DD-PBE0 on HSE06 geometries gives nitrogen on the oxygen site in rock-salt MgO (S = 1/2 center, net charge 0, point symmetry ~D3d) a combined contribution of all magnesium atoms to the net spin magnetisation of 0.07 electrons, a combined contribution of all nitrogen atoms to the net spin magnetisation of 0.80 electrons and a combined contribution of all oxygen atoms to the net spin magnetisation of 0.13 electrons.